When the GaN/a-Ga2O3 interface is calculated with r2SCAN (remark: a learned potential made the glass), the dielectric layer mass density is 4.99 g cm⁻³ and the ε∞ of the gate dielectric is 3.40.